Simulation summary

formula; case; functional; deformation energy of the surface [eV]; deformation energy of the adsorbate [eV]; interaction energy of the deformed adsorbate and surface [eV]; nonlocal dispersion term of the adsorption energy [eV]
aniline adsorbed on GaN(10-10), with one OH on each top Ga and one H on each top N; molecular adsorption, coverage 1.01 nm⁻²; r2SCAN+rVV10; 0.19; 0.03; -0.98; -0.31